DFT results

r²SCAN predicts that C3 Mg2 Ti5 (space group #166) has an ε_2^inter(3 eV) of 14 and an ε_2^inter(5 eV) of 8.3.